{"compound": "wurtzite-phase GaN(0001) capacitor with MoO2-terminated SrMoO3(001) top and bottom electrodes shorted together", "system": "8 cation planes thick, cubic perovskite SrMoO3 strained to fit the film, abrupt single-domain model, at the interface that the polarization points toward", "method": "r2SCAN+rVV10", "remark": "not checked against measurements", "interface distance d from the film's terminal cations to the electrode's first atomic layer [Å]": 2.27, "rumpling of the electrode's first atomic plane [Å]": 0.77, "electrode Bader charge (half nearest the interface) [e/nm²]": -2.40, "mean Bader charge q_Bader of the film's outermost N [e]": -1.59, "height of the film's outermost N atom relative to its last cation plane [Å]": -0.45}